DFT results

compound & symmetry & system & functional & remark & result \\
\hline
BaHfAs2O8 & #12 & - & HSE06 hybrid DFT & doubtful: two programs disagree under PBEsol & electron effective mass m* 0.48 m0 \\
C8H8N2O2 & C2/c & - & HSE06+D3(BJ) & - & minimum optical phonon frequency ω_min at the Γ point (imaginary modes negative) 58.89 cm^-1 \\
RbKNaBi & P63mc & - & PET-MAD-S 1.6 (machine-learned potential) & - & C44 7.98 GPa; Poisson's ratio (Voigt–Reuss–Hill average) 0.131; longitudinal wave velocity of the polycrystalline aggregate 2.452 km s⁻¹; vt (polycrystal) 1.598 km s⁻¹; θD from the mean sound velocity 150.0 K \\
BaMoS3 & #221 & - & rMS-RPBEl & - & D(E) averaged from about 0.2 eV below to about 0.2 eV above EF 0.525 states/eV per atom \\
tetragonal tungsten bronze K0.6Li0.4NbO3 & #127 & (110) biaxial strain, ε = +1.5% & DFT (PBEsol) & - & electron effective mass m* 0.49 m0 \\
AgBC4N4 & P-43m & at 6 GPa & DFT (PBEsol) & - & calculated smallest valence-to-conduction band gap at the same k-point 4.196 eV \\
ScAlCl6 & - & two-dimensional (2D) nanosheet, both in-plane lattice constants changed by +3% & SCAN & - & ionization potential (IP) 8.54 eV \\
In5Te6 & #12 & (010) biaxial strain, ε = -4.5% & r2SCAN meta-GGA & - & D(E) averaged from about 0.4 eV below to about 0.4 eV above EF 0.276 states/eV per atom; elastic strain energy 29.71 meV atom⁻¹; average in-plane stress (tensile positive) -3.660 GPa \\